Simulation summary

RPBE at r2SCAN's lattice predicts that the Cl_O-C_Al complex in alpha-aluminum(III) oxide (charge +2, C1 symmetry, local vibrational mode: the 3rd highest of 3, mostly of atoms other than the defect's C) (remark: its lab check passed, but had no case like this) has a harmonic vibrational frequency of 1057 1/cm.

a collision-limit estimate on ωB97M-V//PBE0-D3(BJ) gives the gas-phase reaction SiH3(NH2) → SiH2(NH2) + H (remark: not checked against measurements) a maximum possible log10 k∞ at 200 °C, k∞ in s⁻¹ of -25.4, a maximum possible log10 k∞ at 300 °C, k∞ in s⁻¹ of -18.1 and a maximum possible log10 k∞ at 400 °C, k∞ in s⁻¹ of -12.9.

binary-encounter-Bethe (BEB) theory on Hartree-Fock orbitals with an ωB97M-V threshold gives gaseous YCl2 (name: yttrium dichloride) (remark: not checked against measurements; Hartree-Fock's electronic state may differ from DFT's) a Maxwellian electron-impact ionization rate coefficient at T_e = 2 eV of 1.1e-15 m³/s, a Maxwellian electron-impact ionization rate coefficient at T_e = 3 eV of 5.4e-15 m³/s, a Maxwellian electron-impact ionization rate coefficient at T_e = 5 eV of 2.4e-14 m³/s and a Maxwellian electron-impact ionization rate coefficient at T_e = 10 eV of 9.7e-14 m³/s.

PBEsol predicts that W self-diffusion along the Σ13 (510)[001] symmetric tilt grain boundary in bcc W (remark: the same calculation in r2SCAN missed its lab check; a lower path may exist) has an E_a along [001], with any defect formation energy included of 2.80 eV, an E_a along [1-50], with any defect formation energy included of 4.91 eV and an activation energy in the easiest direction minus the bulk value of -2.34 eV.

rev-vdW-DF2 gives the reaction Ru(CO)2* → Ru(CO)* + CO* on Ru(10-11) a length of the breaking Ru-C bond in the transition state of 3.05 Å, a magnitude of the TS imaginary frequency with the slab atoms held fixed of 81 1/cm, a net Bader charge of the adsorbate at the transition state of -0.77 e and a change in forward activation energy on including zero-point energy of 0.00 eV.

LDA gives Pca21-phase Hf0.5Zr0.5O2 doped with 6.25% La and 3.12% Ge (cation-site basis) and containing 1.56% compensating O vacancies (O-site basis) (unstressed, one Zr15Hf14La2GeO63 SQS, uniform polarization inversion, polar → tetragonal → reversed polar) (remark: not checked against measurements; includes an atom's hop to another site) a polarization switching barrier of 28.6 meV per formula unit, an end-point energy difference of the switching path (final minus initial) at fixed dopant arrangement of -6.4 meV per formula unit and a spontaneous polarization P_s (half the switched charge along c) of 49.5 μC/cm².

r2SCAN on r2SCAN+rVV10 geometries gives one H2O molecule in porous low-k organosilicate glass (SiCOH) with two methyl groups per three Si atoms (simulated as Si27C18O45H54) (single-cell bottleneck, center-to-nearest-atom distance 1.65 Å in the pristine glass, closest gas–glass approach 2.36 Å between H and H) (remark: the same calculation in r2SCAN+rVV10 missed its lab check on average over such films; the glass is a bond-switching model; a lower path may be missing) a percolation barrier for permeation through the glass, measured from the free gas of -0.13 eV and a percolation barrier for diffusion through the glass, measured from the deepest site of 0.18 eV.

PBE0-D3(BJ)/SMD//B3LYP-D4 with no outer waters gives the binding of Cl⁻ to [MoCl5(H2O)] in water to give [MoCl6]⁻ and H2O (remark: the same calculation in ωB97M-V/SMD missed its lab check; the method's mean absolute error on like measurements is 8.8 log units) a common logarithm of the equilibrium binding constant at 25 °C of 11.7.

B2GP-PLYP-D3(BJ)//ωB97X-D3(BJ) predicts that the gas-phase dissociative electron attachment e⁻ + EtCHO → CH3CH2CO + H⁻ (parent molecule: propanal) (remark: not checked against measurements) has a 0 K thermochemical threshold energy of 3.17 eV.

CCSD(T)//ωB97X-D3(BJ) predicts that O2CH⁻ formation from Ga(O2CH)2 by gas-phase DEA with loss of neutral Ga(O2CH) (remark: not checked against measurements) has a 0 K thermochemical threshold energy of -1.09 eV.

rev-vdW-DF2 predicts that an adlayer of atomic N on Mo/N-terminated β-Mo2N(001) (1.08 nm² surface supercell) (remark: not checked against measurements; the surface itself rearranges) has an adsorbate formation energy averaged over the layer, 9.3 nm⁻², with the chemical potential set by N2(g) of -0.98 eV.

r2SCAN+rVV10//rev-vdW-DF2 predicts that CH2F2 adsorbed on Rh(111) (remark: the same calculation in rev-vdW-DF2 missed its lab check on binding energies; the slab's lower magnetic state isn't used) has a Gibbs free energy change on adsorption (harmonic) at 200 °C and 10 Pa of 0.71 eV, a Gibbs free energy change on adsorption (harmonic) at 300 °C and 10 Pa of 0.92 eV and a Gibbs free energy change on adsorption (harmonic) at 400 °C and 10 Pa of 1.12 eV.

harmonic transition-state theory on optB88-vdW//rev-vdW-DF2 predicts that the reaction CH3C* → CH3* + C* on Ni/Si-terminated NiSi(111) (remark: the same calculation in rev-vdW-DF2 missed its lab check on barriers; the surface itself rearranges) has a lg(k_rev/s⁻¹) at 300 °C, site-normalised, unit coverages of -6.9.

r2SCAN+rVV10 predicts that the band of the Ge-Si stretch of SiH3 bonded to Ge (mixed with the motion of the slab's own bonds; one mode per cell) at the reacting site before the step SiH3* → SiH* + H2(g) (at two bonded surface atoms (Ge-SiH3 and Ge-H)) on H/Si(110) (H-capped everywhere but the reacting site) (1.3 nm² supercell) (remark: not checked against measurements; this method's intensities are noisy on Si and Ge, and weak ones by twofold or more) has an integrated IR absorption intensity per cell, polarised along the surface normal of 0.0 km/mol.

r2SCAN+rVV10//rev-vdW-DF2 gives the reaction CH3I* → CH3* + I* on Si-terminated C54-TiSi2(111) (remark: not checked against measurements) a reaction energy for separately adsorbed reactants and products of -1.24 eV.

ωB97X-D3(BJ) predicts that gaseous SnMe3(SiCl3)⁻ (doublet, anion of: trimethyl(trichlorosilyl)tin) has a Hirshfeld spin population on the trichlorosilyl ligand of 0.65.

ωB97M-V without VV10//ωB97X-D3(BJ) predicts that gaseous MoOCl(OH) (name: chloro(hydroxo)oxomolybdenum) (remark: not checked against measurements) has a rotationally averaged electronic polarisability in the static limit of 8.91 Å³.

r2SCAN predicts that a Zn atom (bonded to 4 O; 3.31 Å from the defect) at an O vacancy (charge 0; the missing O was bonded to 1 In and 4 Zn; nearest metals Zn at 1.7 Å, Zn at 1.7 Å, In at 2.3 Å, Zn at 2.3 Å and Zn at 2.4 Å) in amorphous In-Zn oxide (In:Zn = 1:5) (remark: such values missed their lab check; a learned potential made the glass; it may ionize in a larger cell) has a QCC C_Q for Zn-67 of 9.6 MHz and a quadrupole asymmetry parameter η of 0.76.

PBEsol gives Y-substituted GaN in the layered hexagonal phase, kept flat, with Y at 33.3% cation-site occupancy (epitaxially strained to the (0001) plane of the wurtzite phase at -1% biaxial strain, single Ga32Y16N48 SQS) (remark: not checked against measurements) an energy difference from the wurtzite film, E − E_film(wurtzite) of 346.7 meV per formula unit.

rev-vdW-DF2 on r2SCAN+rVV10 geometries gives the reaction Si-C + HCl → Si-Cl + H-C of one molecule with one Si-C bond in organosilicate glass (SiCOH) with CH2 as a quarter of its bridges (modelled as Si32C16O48H32) (at one 1.85 Å bond picked as typical, with the attacked Si bonded to 2 O and 2 C, and the leaving C to 2 H and 2 Si at angles of 110°, 110° and 111° to the bond) (remark: barely checked against measurements; the glass is a bond-switching model; probably about 0.2 eV too low, to judge by coupled cluster on molecules) a reaction barrier measured from the free molecule and the empty glass of 1.60 eV and an E_TS − E(lowest state of the molecule beside the bond) of 2.10 eV.

r2SCAN gives an O atom (bonded to 2 In, 1 Ga and 1 Zn; 3.53 Å from the defect) at an O vacancy holding one H (charge -1; as H on metal; the missing O was bonded to 2 In and 2 Ga; nearest metals Ga at 2.0 Å, In at 2.1 Å, In at 2.2 Å, Ga at 2.2 Å and In at 3.5 Å) in amorphous 3:2:1 indium-gallium-zinc oxide (remark: such values missed their lab check; a learned potential made the glass; metals trap two of the electrons, and in HSE06 such forms are almost never as stable as charge +1; the sign means little, as η is near 1) a ¹⁷O C_Q of 2.26 MHz and a quadrupole asymmetry parameter η of 0.97.

(RPA+rSE)@PBEsol//r2SCAN+rVV10 predicts that the reaction HCl(g) → HCl(surface, split or whole) on amorphous HfO2 with 6.7 OH per nm², after adsorbing 0.8 HCl per nm² (1.20 nm² cell) (remark: not checked against measurements; a rebuilt layer, which a real surface needn't reach; one patch of a glass that a learned potential made; rSE may overbind here) has a coverage-averaged reaction energy, 0 → this coverage of -1.90 eV.

scalar-relativistic CCSD(T) predicts that the Y + Bi system (two neutral atoms in free space) (lowest electronic state obtained, classical binary collision, repulsive part of the potential only, energy in the centre-of-mass frame) (remark: not checked against measurements; less sure, as one determinant describes the pair poorly) has a momentum-transport cross section for collisions at 100 eV of 6.00 Å², a momentum-transport cross section for collisions at 300 eV of 3.74 Å², a momentum-transport cross section for collisions at 1000 eV of 2.09 Å² and a momentum-transport cross section for collisions at 3000 eV of 1.15 Å².

PBE0-D3(BJ) predicts that the gas-phase reaction Zn(C2H5)(dmap) → ZnH(C2H5) + CH3N(CH3)CH2C(CH3)O (dmap: 1-dimethylamino-2-propoxide) has an absolute value of the TS imaginary frequency of 490 1/cm, a length of the breaking C-H bond in the transition state of 1.725 Å, a length of the breaking Zn-O bond in the transition state of 2.249 Å and a TS Zn···H distance (bond formation) of 1.666 Å.